Computed values

When an O atom (neighbours Ga at 1.83 Å (which has 4 O), Zn at 1.91 Å (3 O), Zn at 1.91 Å (4 O); 2.93 Å from the defect) at an O vacancy holding two H (charge +1; as two H on metals; the missing O was bonded to 1 Ga and 2 Zn; nearest metals Zn at 1.8 Å, Ga at 2.2 Å, Zn at 2.5 Å, Zn at 3.3 Å and Ga at 3.7 Å) in reduced-density amorphous InGaZnO4 (ρ = 5.53 g cm⁻³) is calculated with LAK on r2SCAN geometries (remark: a learned potential made the glass; the structure isn't a minimum in HSE06; this form is never the stable one in HSE06), the s-orbital spin population in the atom's PAW sphere is 0.002 electrons and the atomic p spin population (PAW sphere) is 0.069 electrons.